Simulation summary

With GGA-PBEsol, we obtain for FrNaSe (P4/nmm) a static dielectric constant ε_0 of 9.7. Calculations on Ga3InN6Sc2 (P-3m1) with r2SCAN meta-GGA yield a crystallographic density D_x of 6.480 g cm⁻³, a mean nearest-neighbour (NN) spacing of 2.178 Å, an a-axis lattice constant of 3.126 Å, a cell length c of 15.08 Å and an average nearest-neighbor distance at the 6-coordinate Ga site of 2.156 Å. With HSE06 hybrid DFT, we obtain for Cd2Se2TeZn (I-4m2) a m_e* of 0.11 m_e. With r²SCAN+D3(BJ), we obtain for S3Se3Sn2Zr (P3m1) a crystallographic density D_x of 4.997 g cm⁻³, a mean nearest-neighbour (NN) spacing of 2.619 Å, an a-axis lattice constant of 3.737 Å, a cell length c of 18.18 Å and an average nearest-neighbor distance at the 6-coordinate Sn site of 2.640 Å. With PET-OMat-S (machine-learned potential), we obtain for Co2Si2TaTi (Amm2) (-1.2% biaxial strain in the (010) plane) a strain energy of 1.561 meV per atom and an average of the two in-plane principal stresses (tension taken as positive) of -1.103 GPa. Calculations on wurtzite BeS (+1.5% biaxial strain in the (11-20) plane) with SevenNet-l3i5+D3(BJ) (machine-learned potential) yield an atomic volume of 14.4 Å^3/atom. With r²SCAN+D3(BJ), we obtain for NbSe8Te3 (C2/m) an average distance from Te to its 4 nearest neighbors of 2.802 Å and an average distance from Nb to its 4 nearest neighbors of 2.604 Å. With GGA-PBEsol, we obtain for TiGa (P4/mmm) (remark: doubtful) a density of states within about 0.2 eV of the Fermi energy of 0.834 states/eV per atom. Calculations on AlAs4BGa2 (P3m1) (on the lattice of Ga2AlBP4) with r2SCAN meta-GGA yield a lowest optical phonon frequency at Γ (imaginary shown as negative) of 41.47 cm⁻¹. Calculations on Hg2MgO5Zn2 (R3m) with HSE06 hybrid DFT yield a theoretical band gap of 0.74 eV. Calculations on MgAg6Al (P-6m2) with MACE-MPA-0 (machine-learned potential) yield an elastic stiffness coefficient c44 of 22.24 GPa, a VRH Poisson's ratio of 0.353, a longitudinal wave speed c_L in a polycrystal of 3.655 km s⁻¹, a transverse sound velocity v_t of the polycrystalline aggregate of 1.742 km s⁻¹ and a Debye temperature Θ_D from the average sound velocity of 224.5 K. With revM06, we obtain for In3GaTeS3 (Pm) (+1.5% biaxial strain in the (001) plane) a theoretical smallest direct gap of 3.458 eV. Calculations on Mo4N6VZr (R3) (on the lattice of ZrNb4VN6) with HISS yield a density of states within about 0.4 eV of the Fermi energy of 0.471 states/eV per atom. With r2SCAN meta-GGA, we obtain for beta-O7Si2Y2 (-1% biaxial strain in the (001) plane) (remark: without LO-TO splitting) a maximum zone-center phonon frequency (no LO-TO splitting) of 1098 cm⁻¹. With TASK, we obtain for hcp Fe (P63/mmc) a density of states within about 0.4 eV of the Fermi energy of 1.191 states/eV per atom. Calculations on Mg2SeTe (I-42d) with PET-OMAD-S (machine-learned potential) yield an elastic stiffness coefficient c44 of 15.55 GPa, a VRH Poisson's ratio of 0.374, a longitudinal wave speed c_L in a polycrystal of 3.801 km s⁻¹, a transverse sound velocity v_t of the polycrystalline aggregate of 1.703 km s⁻¹ and a Debye temperature Θ_D from the average sound velocity of 185.0 K. With HISS, we obtain for AgMn2Te4Tl (I-42m) an atomic volume of 33.6 Å^3/atom. With PBE0, we obtain for KLiS2Zn (I-4m2) a theoretical band gap of 4.38 eV. Calculations on Te4TiZr (P2/m) (-1% uniaxial strain along [001]) with HSE03+SOC (remark: doubtful) yield a density of states within about 0.2 eV of the Fermi energy of 0.236 states/eV per atom. Calculations on AgPt3 (Pmmm) with r2SCAN meta-GGA yield an E_form of 0.02 eV atom⁻¹. Calculations on AuRbS2Zn (Cmme) with r²SCAN+SOC yield an atomic volume of 25.2 Å^3/atom. With HSE12s, we obtain for GaGe2ScSe5 (P3m1) a density of states within about 0.2 eV of the Fermi energy of 0.290 states/eV per atom. With DFT-LDA, we obtain for CuLaMgP2 (P3m1) an incompressibility of 89 GPa. Calculations on MnNi5 (P2/m) with HSE06 hybrid DFT yield a theoretical band gap of 0.00 eV.